DFT results

Calculations on an In atom (neighbours O at 2.11, 2.19, 2.21, 2.23 and 2.41 Å; H at 1.76 Å; nearest metal Ga at 3.01 Å; 1.76 Å from the defect) at interstitial H (charge -1; as H on metal; nearest metals In at 1.8 Å, In at 2.8 Å, Zn at 3.1 Å, Ga at 3.1 Å and Zn at 3.3 Å) in amorphous phase of InGaZnO4 (270 K/ps quench) with r2SCAN ΔSCF (remark: not checked against measurements; a learned potential made the glass; usually not the lowest form at this charge; without the cell's charged background, about 0.2 eV higher per unit of positive charge) yield a ΔBE(In 3d) relative to the In mean in the defect-free film of -0.63 eV.
With HSE06 ΔSCF, we obtain for an In atom (bonded to 4 O at 2.07 to 2.42 Å and 1 N at 2.10 Å; bonded to the added N; 2.3 Å into the amorphous In2O3 from the interface) at an O vacancy with added NH (charge 0; 1.0 Å into the amorphous In2O3 from the interface) in a stack of amorphous HfO2 on amorphous In2O3 (remark: atoms' shifts narrowly missed their lab check; one small model of the interface) an indium 3d binding energy minus its average over the interior of the amorphous In2O3 lacking the defect of -0.36 eV.
With HSE06 ΔSCF on r2SCAN geometries, we obtain for a random atom in a-In–Ga–Zn–O with cation ratio In:Ga:Zn = 1:4:1 (defect-free) (remark: not checked against measurements; a learned potential made the glass) a shift in In 3d core-electron binding energy (ΔCEBE) from the In average of the film without defects, maximum of 4 sites of 0.13 eV, a 1σ of the In 3d CLS (N = 4 sites) of 0.27 eV, a mean O 1s binding energy of 16 sites minus that of all O atoms in the defect-free film of 0.19 eV, a shift in O 1s core-electron binding energy (ΔCEBE) from the O average of the film without defects, minimum of 16 sites of -0.41 eV, a shift in O 1s core-electron binding energy (ΔCEBE) from the O average of the film without defects, maximum of 16 sites of 1.12 eV and a 1σ of the O 1s CLS (N = 16 sites) of 0.44 eV.
Calculations on an In atom (neighbours O at 2.15, 2.18, 2.20, 2.20, 2.28 and 2.32 Å; nearest metal In at 3.18 Å; 3.63 Å from the defect) at interstitial H (charge +1; as a hydroxyl; nearest metals In at 2.5 Å, In at 2.6 Å, In at 2.6 Å, In at 2.9 Å and In at 3.1 Å) in a-In–Ga–Zn–O with cation ratio In:Ga:Zn = 10:1:1 with r2SCAN ΔSCF (remark: not checked against measurements; a learned potential made the glass; without the cell's charged background, about 0.2 eV higher per unit of positive charge) yield a ΔBE(In 3d) relative to the In mean in the defect-free film of -0.09 eV.
Calculations on As on In's site in bixbyite In2O3 (space group Ia-3) (charge +2, on the In site with 6 O at 2.18 Å, atom: In with 6 O at 2.10 to 2.35 Å, 3.3 Å from the defect) with r2SCAN ΔSCF (remark: such values missed their lab check, which had only other elements) yield an indium 3d core-electron binding energy minus its value at the same site in the defect-free lattice of 0.84 eV, an In 3d XPS chemical shift vs. the mean of all indium sites in the defect-free crystal of 0.86 eV, an initial-state In 3d binding-energy shift with respect to the corresponding site in the pristine crystal of 0.86 eV and a core-hole screening component of the indium 3d XPS chemical shift vs. the same crystallographic site in the defect-free crystal of -0.02 eV.
Calculations on an In atom (with a share of the trapped electrons; neighbours O at 2.12, 2.33 and 2.40 Å; H at 2.43 Å; nearest metal In at 2.84 Å; 1.89 Å from the defect) at an O vacancy holding one H (charge -1; as H on metal; the missing O was bonded to 3 In and 1 Zn; nearest metals In at 1.9 Å, Zn at 2.3 Å, In at 2.3 Å, In at 2.5 Å and In at 3.7 Å) in a-In–Ga–Zn–O with cation ratio In:Ga:Zn = 5:1:3 with LAK ΔSCF on r2SCAN geometries (remark: not checked against measurements; a learned potential made the glass; it may ionize in a larger cell; metals trap two of the electrons, and in HSE06 such forms are almost never as stable as charge +1; without the cell's charged background, about 0.2 eV higher per unit of positive charge) yield a ΔBE(In 3d) relative to the In mean in the defect-free film of -0.33 eV.
Calculations on an In atom (with a share of the trapped electrons; neighbours O at 2.13, 2.28, 2.32 and 2.37 Å; nearest metal Ga at 2.81 Å; 1.89 Å from the defect) at an O vacancy (charge 0; the missing O was bonded to 2 In and 1 Ga; nearest metals Ga at 1.6 Å, In at 1.9 Å, In at 2.6 Å, Zn at 2.7 Å and Zn at 2.9 Å) in amorphous In-Ga-Zn oxide (In:Ga:Zn = 2:1:1) with r2SCAN ΔSCF (remark: not checked against measurements; a learned potential made the glass) yield a ΔBE(In 3d) relative to the In mean in the defect-free film of -0.03 eV.
Calculations on an In atom (with a share of the trapped electrons; neighbours O at 2.15, 2.16, 2.22 and 2.31 Å; nearest metal In at 2.82 Å; 2.38 Å from the defect) at interstitial H (charge -1; as a hydroxyl; nearest metals Zn at 2.3 Å, In at 2.4 Å, In at 2.7 Å, In at 2.8 Å and In at 3.0 Å) in a-In–Ga–Zn–O with cation ratio In:Ga:Zn = 3:1:2 with r2SCAN ΔSCF (remark: not checked against measurements; a learned potential made the glass; metals trap two of the electrons, and in HSE06 such forms are almost never as stable as charge +1; includes a lasting rearrangement of the glass; without the cell's charged background, about 0.2 eV higher per unit of positive charge) yield a ΔBE(In 3d) relative to the In mean in the defect-free film of -0.03 eV.